## CrBr2 (space group P42/mnm), (001) surface, 7.5 Å slab
vdW-DF-cx results
net magnetization: 1.33 μ_B/atom

## RuZrSi (space group Cc), neutral silicon vacancy (next to 3 Ru and 6 Zr), 36-site supercell, all Δμ = 0 relative to the elemental phases
vdW-DF3-opt1 results
remark: doubtful: it includes the strain energy of another functional's geometry
energy of formation: 3.86 eV

## LaCsSTe (space group R3m), neutral tellurium vacancy, 28-site supercell, all Δμ = 0 relative to the elemental phases
DFT-HSE06 results
remark: doubtful: it includes the strain energy of another functional's geometry
energy of formation: 4.28 eV

## SnZnCs2Se4 (space group I-42m)
DFT-r2SCAN results
bulk modulus B: 22 GPa

## ordered Sn1.5Ge0.5O3 (space group R3)
rev-vdW-DF2 results
lowest photon energy hν with α ≥ 10 μm⁻¹: 2.907 eV
optical reflectivity at a wavelength of 589 nm: 17.52 %
RI at 589 nm: 2.440
589 nm extinction coefficient: 0.000
RI at 193 nm: 2.011
193 nm extinction coefficient: 1.014

## Pt8Ge (space group I4/mmm), (100) surface, 4.1 Å slab
DFT-PBEsol results
E_vac − EF: 5.26 eV

## Ru3VGe2 (space group P4/mmm)
HSE12 results
electronic DOS in a window of about ±0.2 eV centered on the Fermi energy: 0.093 states/eV per atom
degree of spin polarisation around EF: 16.02 %
largest local magnetic moment (spin contribution): 1.204 Bohr magnetons

## Cu2Ag2Co (space group I4/mmm), (001) surface, 9.0 Å slab
GAM results
net magnetization: 0.38 μ_B/atom

## PdAuIn4 (space group P4/mmm), (101) surface, 3.7 Å film
vdW-DF3-opt2 results
remark: doubtful: it includes the strain energy of another functional's geometry
surface energy: 0.72 J m⁻²

## GaInS3 (space group P61), substitutional chlorine on the sulfur site (site 2 of 3), 1-in-18 replacement
DFT-PBEsol results
substitution energy E_sub: 0.47 eV

## BeCdSSe (space group P3m1), (11-20) surface, 5.7 Å film
DFT-PBEsol results
calculated energy band gap: 1.99 eV

## AlMoTaTi (space group P4mm), (110) surface, 11.5 Å slab
rev-vdW-DF2 results
E_vac − EF: 5.03 eV

## Al4CdSb4S (space group Cm), substitutional bismuth on the antimony site (site 2 of 4), 1-in-12 replacement
DFT-r2SCAN results
substitution energy E_sub: 0.55 eV

## CoAg3Cu2 (space group C2/m), (100) surface, 12.3 Å film
HSE12 results
calculated energy band gap: 0.00 eV

## Pt5Ru (space group P4/mmm)
HSEsol results
calculated energy band gap: 0.00 eV

## SiSe (space group Cmc21), 2D sheet, 2-layer stack
HSE06+D3 results
remark: doubtful
IP: 4.95 eV